According to r²SCAN, an In3SeS3(211) slab (No. 217) has a surface energy γ of 0.27 J/m^2.

According to r²SCAN, a ZnGa2SiN4(112) slab (No. 121) (remark: may be polar) has a surface energy γ of 2.69 J/m^2.

At the r²SCAN level, an ordered K0.5Na0.5MgHF2(110) slab (No. 71) shows a surface energy γ of 0.66 J/m^2.

At the r²SCAN level, a Mg5HgSi(112) slab (No. 123) shows a surface energy γ of 0.64 J/m^2.